DFT results

Q: What does DFT-r2SCAN give for LaBiIn2O6 (space group Pmn21)?
A: The enthalpy of formation is -2.20 eV atom⁻¹.

Task: estimate the DFT-PBEsol result for VTaNa<sub>2</sub>S<sub>4</sub> (space group P-62m).
Answer: enthalpy of formation -1.19 eV atom⁻¹

Task: estimate the MS1 result for VY<sub>3</sub>O<sub>6</sub> (space group R3) (remark: doubtful: it includes the strain energy of another functional's geometry).
Answer: enthalpy of formation -3.37 eV atom⁻¹

Task: estimate the SevenNet-l3i5 (machine-learned potential) result for FeCN2 (space group Cmcm) (remark: doubtful).
Answer: enthalpy of formation 0.14 eV atom⁻¹

Q: What does DFT (LDA) give for CaPS<sub>3</sub> (space group R-3) (remark: doubtful: it includes the strain energy of another functional's geometry)?
A: The enthalpy of formation is -1.21 eV atom⁻¹.

Q: What does DFT-r2SCAN give for Sr<sub>3</sub>SiS (space group Pm-3m)?
A: The enthalpy of formation is -0.93 eV atom⁻¹.

Task: estimate the RPA@r2SCAN result for Pt<sub>2</sub>Nb (space group Immm).
Answer: enthalpy of formation -0.75 eV atom⁻¹

Task: estimate the DFT-PBEsol result for ordered Al<sub>0.5</sub>Ga<sub>0.5</sub>NbO<sub>4</sub> (space group Cm).
Answer: enthalpy of formation -2.65 eV atom⁻¹

Task: estimate the PET-OMat-S (machine-learned potential) result for CaCePd2As2 (space group P-3m1).
Answer: enthalpy of formation -1.08 eV atom⁻¹

Task: estimate the DFT (LDA) result for Ni<sub>3</sub>PdZr<sub>2</sub>HfP<sub>4</sub> (space group Pm) (remark: doubtful: it includes the strain energy of another functional's geometry).
Answer: enthalpy of formation -1.07 eV atom⁻¹

Task: estimate the DFT-PBEsol result for SnBe3S3Se (space group Pmm2).
Answer: enthalpy of formation -0.68 eV atom⁻¹

Task: estimate the WC result for Y2PdZnO6 (space group R-3).
Answer: enthalpy of formation -2.20 eV atom⁻¹

Task: estimate the LAK result for PbCdNaSb (space group F-43m).
Answer: enthalpy of formation -0.10 eV atom⁻¹

Q: What does SCAN give for HSbS<sub>2</sub> (space group C2/m) (remark: doubtful: it includes the strain energy of another functional's geometry)?
A: The enthalpy of formation is -0.23 eV atom⁻¹.

Task: estimate the DFT-PBEsol result for Hf5Pt3 (space group P4/mmm).
Answer: enthalpy of formation -0.81 eV atom⁻¹

Task: estimate the WC result for TiCaH<sub>6</sub> (space group R-3m) (remark: doubtful: it relaxed to a cell whose proportions differ from the given one's by over 8%).
Answer: enthalpy of formation -0.16 eV atom⁻¹

Q: What does DFT-HSE06 give for CsHSe (space group P21/m)?
A: The enthalpy of formation is -0.80 eV atom⁻¹.
In the lab, CsHSe (Pm-3m) shows a formation enthalpy of -36.7 kcal/mol (298 K).

Q: What does DFT-r2SCAN give for In<sub>2</sub>AgMnTe<sub>4</sub> (space group I-42m)?
A: The enthalpy of formation is -0.37 eV atom⁻¹.

Task: estimate the DFT-PBEsol result for MnGe<sub>2</sub>SeTe<sub>2</sub> (space group I4/mmm) (remark: not the ground state).
Answer: enthalpy of formation -0.07 eV atom⁻¹

Task: estimate the DFT-PBEsol result for RhCoBr<sub>6</sub> (space group R-3).
Answer: enthalpy of formation -0.43 eV atom⁻¹

Q: What does DFT (LDA) give for Pb<sub>4</sub>MgS<sub>2</sub>Se<sub>3</sub> (space group R3m) (remark: doubtful: it includes the strain energy of another functional's geometry)?
A: The enthalpy of formation is -0.52 eV atom⁻¹.

Task: estimate the DFT-HSE06 result for InMgAg<sub>2</sub>Sr<sub>12</sub> (space group Cmmm) (remark: doubtful: it includes the strain energy of another functional's geometry).
Answer: enthalpy of formation -0.11 eV atom⁻¹

Q: What does DFT-PBEsol give for YPb<sub>2</sub>SbO<sub>6</sub> (space group Fm-3m)?
A: The enthalpy of formation is -1.93 eV atom⁻¹.

Task: estimate the r2SCAN+D3(BJ) result for In3GaAl2Sb6 (space group Pmm2) (remark: doubtful: it includes the strain energy of another functional's geometry).
Answer: enthalpy of formation -0.20 eV atom⁻¹